Computed values

At the HSE06 level, wurtzite AlN with Sr on 4.17% of the cation sites and Zr on 4.17% of the cation sites (stress-free, one quasi-random Al44Sr2Zr2N48 cell) shows a longitudinal acoustic velocity along c (open circuit) of 10.05 km s⁻¹.